First-principles data

## La2Rh (R-3m), -0.8% biaxial strain in the (0001) plane
PET-MAD-S 1.6 (machine-learned potential) results
energy relative to the unstrained cell: 1.086 meV/atom
mean in-plane stress, positive in tension: -0.672 GPa

## alpha-silver gallium oxide (R-3m), -3% uniaxial strain along [0001], other dimensions held
DFT (PBEsol) results
energy relative to the unstrained cell: 16.20 meV/atom
uniaxial stress, positive in tension: -14.62 GPa

## BN (F-43m), +2.4% uniaxial strain along [001]
non-SCC DFTB (tight binding) results
energy relative to the unstrained cell: 6.925 meV/atom
uniaxial stress, positive in tension: 14.44 GPa

## Si2GeSn (P3m1), -1% biaxial strain in the (10-10) plane
PET-OMat-S (machine-learned potential) results
energy relative to the unstrained cell: 2.162 meV/atom
mean in-plane stress, positive in tension: -1.372 GPa

## Al2Ga2SbAs3 (Pmm2), +1.5% biaxial strain in the (001) plane, other dimensions held
GFN1-xTB (tight binding) results
energy relative to the unstrained cell: 4.366 meV/atom
mean in-plane stress, positive in tension: 1.872 GPa

## AlBN2 (Cm), +1% biaxial strain in the (100) plane
DFT-LDA results
energy relative to the unstrained cell: 3.017 meV/atom
mean in-plane stress, positive in tension: 5.553 GPa

## tetragonal scheelite bismuth vanadate, +3% biaxial strain in the (110) plane
optB88-vdW results
energy relative to the unstrained cell: 12.24 meV/atom
mean in-plane stress, positive in tension: 4.289 GPa

## IrIn6 (P4/mmm), +1.5% biaxial strain in the (110) plane
PET-MAD-S 1.6 (machine-learned potential) results
energy relative to the unstrained cell: 2.335 meV/atom
mean in-plane stress, positive in tension: 1.009 GPa

## In4AlP4Sb (Imm2), +1.5% uniaxial strain along [010]
DFT (PBEsol) results
energy relative to the unstrained cell: 1.502 meV/atom
uniaxial stress, positive in tension: 1.233 GPa

## Ac2SeSBr2 (P-4m2), +0.5% biaxial strain in the (001) plane
r²SCAN+D3(BJ) results
energy relative to the unstrained cell: 0.553 meV/atom
mean in-plane stress, positive in tension: 0.543 GPa

## Al2CS (P-4m2), +6.75% shear strain between [001] and [110]
r2SCAN meta-GGA results
energy relative to the unstrained cell: 19.96 meV/atom
shear stress: 6.252 GPa

## GaAl3As2PSb (Pm), +1% biaxial strain in the (001) plane
GFN1-xTB (tight binding) results
energy relative to the unstrained cell: 1.814 meV/atom
mean in-plane stress, positive in tension: 1.214 GPa

## palladium diphosphide (C2/c), -1.6% uniaxial strain along [001]
MACE-MPA-0 (machine-learned potential) results
energy relative to the unstrained cell: 3.848 meV/atom
uniaxial stress, positive in tension: -4.538 GPa

## SnGeSTe (R3m), +2.4% biaxial strain in the (0001) plane
r2SCAN meta-GGA results
energy relative to the unstrained cell: 7.521 meV/atom
mean in-plane stress, positive in tension: 1.870 GPa

## Rb2CdF2I2 (I4/mmm), -1.5% biaxial strain in the (001) plane, other dimensions held
SOGGA results
energy relative to the unstrained cell: 3.201 meV/atom
mean in-plane stress, positive in tension: -1.117 GPa

## magnesium aluminate spinel (Fd-3m), +2% uniaxial strain along [110]
r2SCAN meta-GGA results
energy relative to the unstrained cell: 3.207 meV/atom
uniaxial stress, positive in tension: 5.382 GPa

## 4H-tin disulfide, +1.8% shear strain between [0001] and [1-100]
PBEsol+D3 results
energy relative to the unstrained cell: 0.294 meV/atom
shear stress: 0.230 GPa

## rock-salt tantalum carbide, +1.6% biaxial strain in the (110) plane
r²SCAN+SOC results
remark: doubtful
energy relative to the unstrained cell: 11.50 meV/atom

## BeHg2ZnTe4 (R3m), -1.2% biaxial strain in the (10-10) plane
r2SCAN meta-GGA results
energy relative to the unstrained cell: 2.241 meV/atom
mean in-plane stress, positive in tension: -0.987 GPa

## ThOsH6 (R-3m), +2% biaxial strain in the (10-10) plane
MACE-MPA-0+D3(BJ) (machine-learned potential) results
energy relative to the unstrained cell: 4.843 meV/atom
mean in-plane stress, positive in tension: 4.395 GPa

## Ag2CdGeS4 (I-4), +2.25% biaxial strain in the (001) plane
DFT (PBEsol) results
energy relative to the unstrained cell: 3.442 meV/atom
mean in-plane stress, positive in tension: 1.091 GPa

## MgZn4Se5 (I-4m2), -3% biaxial strain in the (001) plane
r2SCAN meta-GGA results
energy relative to the unstrained cell: 10.47 meV/atom
mean in-plane stress, positive in tension: -2.467 GPa

## Au4Al3 (I4/mmm), +5.4% shear strain between [110] and [001]
EAM (force field) results
remark: doubtful: it relaxed to a cell whose proportions differ from the given one's by over 8%
energy relative to the unstrained cell: 4.708 meV/atom
shear stress: 1.606 GPa

## Al3P2As (I-4m2), +1% biaxial strain in the (001) plane
DFT-LDA results
energy relative to the unstrained cell: 1.565 meV/atom
mean in-plane stress, positive in tension: 1.202 GPa